Calculated properties

- AlNbO4 (P2/c, monoclinic): DFT-PBEsol static k value 22.6 [experiment: AlNbO4 (C2/m): static permittivity = 12 (ceramic, microwave frequency)]
- NaIrS2 (P63/mmc): DFT-PBEsol (remark: doubtful) static k value 14.4
- ordered Ba0.5Sr0.5O2 (Cmmm, orthorhombic), biaxial ε∥ = -0.5%, (100) plane: r2SCAN+D4 static k value 17.6
- Rb2AuCuSe2 (C2/m, monoclinic), ε_[001] = -2%, uniaxial: DFT-r2SCAN static k value 7.4
- Na2LiInBr2Cl4 (P1, triclinic), +1.6% strain along [100], no Poisson relaxation: DFT-PBEsol static k value 6.9
- Na3TaSe2S2 (Fmm2, orthorhombic): DFT-r2SCAN static k value 5.9
- Al8PAs6Sb (R3m): DFT-PBEsol (remark: doubtful) static k value 11.7
- CdMgZn2Te4 (I-4, tetragonal): DFT-PBEsol static k value 10.6